Calculated properties

DFT (LDA) gives C-site Cl in AgBC₄N₄ in P4̄3m (6.25% Cl) a total spin moment m_s of the cell of 1 μB and a largest local spin magnetic moment μ_spin of 1.409 μB.

SCAN predicts that Ti substituting for Al in AgAlTe2 in I-42d (25% Ti) has a total spin moment m_s of the cell of 1 μB and a largest local spin magnetic moment μ_spin of 0.991 μB.

DFT (LDA) gives Li-site Hf in ferroelectric LiNbO₃ (1 in 8) (remark: doubtful) a total spin moment m_s of the cell of 0.010 μB and a largest local spin magnetic moment μ_spin of 0.001 μB.

r²SCAN+rVV10 predicts that Al-site Ru in β-Al₂TiO₅ in Cmcm (1 in 12) has a total spin moment m_s of the cell of 1 μB and a largest local spin magnetic moment μ_spin of 0.665 μB.

DFT-PBEsol gives a neutral Al vacancy defect in sodalite-type Cd₄Al₆O₁₂S (46-atom cell) a total spin moment m_s of the cell of 3 μB and a largest local spin magnetic moment μ_spin of 0.536 μB.

r²SCAN+rVV10 predicts that a neutral Mn-on-Co antisite in Co2Mn3O8 in C2/m (26-atom cell) has a total spin moment m_s of the cell of 4 μB and a largest local spin magnetic moment μ_spin of 4.059 μB.

rVV10 predicts that Mo-site Fe (next to 1 S, 2 Se and 3 Te) in Mo₃S₂SeTe₃ in Cm (1 in 15) has a total spin moment m_s of the cell of 2 μB and a largest local spin magnetic moment μ_spin of 1.407 μB.

r²SCAN+rVV10 gives Se-site S (site 2 of 2) in NaCrSe₂ in R3m (1 in 14) a total spin moment m_s of the cell of 21 μB and a largest local spin magnetic moment μ_spin of 3.085 μB.

SOGGA11 gives Sb substituting for Ge (5-fold site) in Na2Cu3Ge4O12 in P-1 (1 in 8) (remark: not the ground state; doubtful: the moment doesn't fit the electron count, so bands are partly filled on this k-mesh) a total spin moment m_s of the cell of 3.444 μB and a largest local spin magnetic moment μ_spin of 0.575 μB.

OFR2 gives As substituting for Hg in Cu2HgSiS4 in Pmn21 (1 in 4) a total spin moment m_s of the cell of 1 μB and a largest local spin magnetic moment μ_spin of 0.310 μB.

DFT-PBEsol predicts that a neutral F vacancy (3-fold site) in K3SiF7 in P4/mbm (44-atom cell) has a total spin moment m_s of the cell of 1 μB and a largest local spin magnetic moment μ_spin of 0.231 μB.

DFT (LDA) predicts that a neutral As vacancy defect in CaAsN in P2₁/m (48-atom cell) (remark: doubtful) has a total spin moment m_s of the cell of 0.207 μB and a largest local spin magnetic moment μ_spin of 0.034 μB.

hybrid DFT (HSE06) gives Rh-site Cr in RhSn₂ in I4/mcm (1 in 8) (remark: doubtful) a total spin moment m_s of the cell of 2.992 μB.

SCAN+rVV10 predicts that Mg substituting for Fe in FeIr3 in Pm-3m (1 in 8) (remark: doubtful) has a total spin moment m_s of the cell of 23.09 μB.

SCAN+rVV10 predicts that Mg-site Nb in CaTi2O4-type MgAl₂O₄ (1 in 10) has a total spin moment m_s of the cell of 0.999 μB and a largest local spin magnetic moment μ_spin of 0.741 μB.

BLYP predicts that Ta-site Mo (site 2 of 2) in SrTa₄O₁₁ in P6₃22 (1 in 8) has a total spin moment m_s of the cell of 1 μB and a largest local spin magnetic moment μ_spin of 0.774 μB.